First-principles data

formula & space group & system & method & formation energy at the VBM for charge state +1 [eV] & formation energy at the VBM for charge state 0 [eV] \\
\hline
K2TiO3 & Cmcm & Cl on O's site, site 4c at 0 0.84 0.25, in the growth that favours it most & r2SCAN with HSE06 band edges & -1.85 & 1.96 \\